Computed values

| Crystal | Case | Functional | Remark | Ground-state Bader charge of Ni [e] | Bader charge on Ni in the core-hole state, including the charge of the hole [e] |
|---|---|---|---|---|---|
| bare NiAl(110) | surface Ni atom (bonded to H, 6 Al and 4 Ni, and to Si of the adsorbate; 0.1 Å above the adsorbate-free surface's top heavy atom; one of 2 alike) beside intact adsorbed SiH2Cl2, coverage 1.08 per nm² | r2SCAN on r2SCAN+rVV10 geometries | partly dissociated, with a bond stretched by over 18% | -1.34 | -0.57 |
| bare NiSi(010), in the setting Pnma, whose b is the shortest axis | surface Ni atom (bonded to H and 4 Si, and to Si of the adsorbate; 0.2 Å above the adsorbate-free surface's top heavy atom) beside reacted trisilylamine (split into H7NSi3 (on Ni and Si), H (on Si) and H (on Ni)), coverage 0.89 per nm² | r2SCAN on r2SCAN+rVV10 geometries | the thin slab distorts; the surface is metastable, as it has a lower form; other products may be lower | -0.51 | -0.15 |